Ba4PbSn5O15 (space group P4/mmm), +4.5% shear strain between [100] and [001] by LAK -> mean electron mass 0.24 electron masses
TaSnS4, sheet, -1.2% biaxial strain in its plane by DFT (PBE) -> mean distance to the nearest neighbour 2.495 Å, height between the outermost atoms 2.919 Å, shortest distance from Sn to its first shell of neighbours 2.601 Å, longest distance from Sn to its first shell of neighbours 2.643 Å
ordered GaP0.2As0.6Sb0.2 (space group #160), in the unit cell of In5PAs3Sb by GFN1-xTB (tight binding) -> lowest optical phonon at the zone centre (negative if imaginary) 32.39 cm⁻¹
wurtzite ZnSe (space group P63mc) by PBE+D3(BJ) -> calculated smallest direct gap 1.371 eV [lab value: band gap 2.83 eV (wurtzite)]